{"formula": "Ta3Cr8Al", "sg": "P3m1", "xc": "the Boltzmann equation for a metal (on r2SCAN's electron-phonon coupling, with PBEsol's spin-orbit correction)", "electron MFP at 300 K (r²SCAN, incl. SOC correction if any) [nm]": 5.2, "electron-phonon resistivity ρ_e-ph at T = 300 K [μΩ-cm]": 44.47, "r2SCAN resistivity of a square wire of width 8 nm at 300 K, including any spin-orbit correction [μΩ-cm]": 59.0, "Drude momentum relaxation time of electrons at 300 K in r2SCAN, with any spin-orbit coupling correction included [fs]": 13.8, "maximum-to-minimum directional resistivity ratio from r2SCAN with any spin-orbit coupling correction": 1.66, "lowest principal value of ρ_e-ph at 300 K from r2SCAN with any correction for spin-orbit interaction [μΩ-cm]": 38.55}
{"formula": "CsAuSi2Cl6", "sg": "Pa-3, #205", "xc": "r2SCAN", "modulus of elasticity in shear [GPa]": 5, "Young's modulus [GPa]": 12}
{"formula": "Nb3TcSi8", "sg": "C222, #21", "xc": "r2SCAN", "volume per atom [Å^3/atom]": 14.2}
{"formula": "Ca2TiO4", "sg": "Fd-3m", "xc": "HSE06", "calculated band-gap energy [eV]": 5.74}
{"formula": "GeSb2Te", "sg": "P6_3mc, #186", "xc": "r2SCAN+rVV10", "mass per unit volume [g/cc]": 6.07, "E_hull (compound itself excluded from the hull) [meV atom⁻¹]": 38, "atomization energy per atom [eV per atom]": 3.06}
{"formula": "Fe3Co2", "sg": "I4/mmm, #139", "xc": "r2SCAN", "bulk modulus B [GPa]": 196}
{"formula": "Th3V4O16", "sg": "P21", "xc": "r2SCAN", "calculated band-gap energy [eV]": 3.25}
{"formula": "SrLa4O6", "sg": "C2/m, #12", "xc": "r2SCAN", "volume per atom [Å^3/atom]": 18.4}
{"formula": "Ba3CeTe7", "sg": "Imm2, #44", "xc": "r2SCAN+rVV10", "volume per atom [Å^3/atom]": 37.8}
{"formula": "NaCu2AsSe4", "sg": "I-42m", "case": "(100) surface", "xc": "r2SCAN", "remark": "perhaps lowered by a distortion", "E_surf [J/m2]": 0.27}
{"formula": "Na2W2O7", "sg": "Pnma, #62", "xc": "r2SCAN", "formation energy [eV per atom]": -2.33, "expt.": "Na2W2O7 (Cmce): formation enthalpy = -2401 kJ/mol"}
{"formula": "(01-1) Ca2LaTaO6 surface", "sg": "P-1, #2", "xc": "r2SCAN", "E_surf [J/m2]": 1.19}
{"formula": "Pb4Hf3TiO12", "sg": "Pc", "xc": "r2SCAN", "remark": "with spin-orbit coupling", "E_hull (compound itself excluded from the hull) [meV atom⁻¹]": 32}
{"formula": "MgSnN2", "sg": "Pna2_1, #33", "xc": "r2SCAN+rVV10", "mass per unit volume [g/cc]": 5.14, "E_hull (compound itself excluded from the hull) [meV atom⁻¹]": -140, "atomization energy per atom [eV per atom]": 4.26}
{"formula": "NiRhIn2", "sg": "P4/mmm, #123", "xc": "r2SCAN+rVV10", "modulus of elasticity in shear [GPa]": 46, "Young's modulus [GPa]": 127}
{"formula": "Zn11SiSb10", "sg": "P1, #1", "xc": "r2SCAN", "E_hull (compound itself excluded from the hull) [meV atom⁻¹]": 43}
{"formula": "(001) Os4Al4Ge3 surface", "sg": "P-4c2, #116", "xc": "r2SCAN", "E_surf [J/m2]": 2.19}
{"formula": "Hf4V2O13", "sg": "Ima2, #46", "xc": "r2SCAN+U", "total magnetic moment per atom [Bohr magnetons per atom]": 0.00}
{"formula": "ScHf2Ir2PtSb3", "sg": "P3m1, #156", "xc": "r2SCAN with the gap of HSE06, with independent particles", "extinction coefficient κ of the film at a wavelength of 365 nm": 2.41, "refractive index n of the film at 365 nm": 4.24}
{"formula": "(10-11) Pd3RuO8 surface", "sg": "R-3m, #166", "xc": "r2SCAN", "work function Φ [eV]": 5.22}
{"formula": "IrSiSe3", "sg": "P-31m, #162", "xc": "r2SCAN", "electronic contribution to the dielectric constant from r2SCAN": 9.71}
{"formula": "CaGe", "sg": "Pnma, #62", "case": "spin-orbit: if heavy", "xc": "isotropic Eliashberg theory in r2SCAN", "isotropic Eliashberg T_c [K]": 0.0}
{"formula": "Al2VS4", "sg": "R-3m", "xc": "r2SCAN+rVV10", "bulk modulus B [GPa]": 42}
{"formula": "Ba5O4", "sg": "I4/mmm, #139", "xc": "optB86b-vdW", "total magnetic moment per atom [Bohr magnetons per atom]": 0.00}
{"formula": "Zn2BeTe3", "sg": "Cc", "case": "(101) surface", "xc": "r2SCAN", "E_surf [J/m2]": 0.35}
{"formula": "Hf2NH2", "sg": "P-3m1, #164", "xc": "r2SCAN, intrinsic part, bands filled at 300 K", "intrinsic spin Hall conductivity calculated with r²SCAN [ħ/e S/cm]": -478, "collinear spin Hall conductivity from r2SCAN with spins parallel to the spin current [ħ/e S/cm]": 37}
{"formula": "CdZnTeSe", "sg": "R3m, #160", "case": "temperature: 300", "xc": "Boltzmann equation in PET-MAD, on a structure that the potential relaxed and DFT didn't", "average phonon thermal conductivity at 300 K from Boltzmann transport with an ML potential [W/(m·K)]": 7.65, "phonon thermal conductivity in the direction of highest conductivity at 300 K from Boltzmann transport calculations with an ML potential [W/(m·K)]": 8.06, "κ_L along the lowest-κ direction at 300 K (MLIP, BTE) [W/(m·K)]": 6.83, "anisotropy factor κ_lat(max)/κ_lat(min) at T = 300 K from the BTE with MLIP force constants": 1.18, "directionally averaged lattice thermal conductivity κ_L of the isotopically pure crystal at 300 K from the phonon BTE with an ML potential [W/(m·K)]": 7.85, "MLIP-predicted mean relative line width of the phonon modes at 300 K from the Peierls-Boltzmann equation [%]": 1.63}
{"formula": "NiTi2O5", "sg": "Cmcm", "xc": "r2SCAN", "total magnetic moment per atom [Bohr magnetons per atom]": 0.00}
{"formula": "Li5V2Fe4C2F5", "sg": "P4/nmm, #129", "xc": "r2SCAN", "volume per atom [Å^3/atom]": 9.2}
{"formula": "Mo3Bi2", "sg": "I4/mmm, #139", "xc": "r2SCAN", "volume per atom [Å^3/atom]": 22.1}
{"formula": "PbCu2O3", "sg": "Pmmn, #59", "xc": "HSE06, on the structure from r2SCAN+U+rVV10", "high-frequency dielectric constant": 5.48}
{"formula": "(100) GeSiH3 surface", "sg": "C2/m, #12", "xc": "r2SCAN+rVV10", "E_surf [J/m2]": 0.11}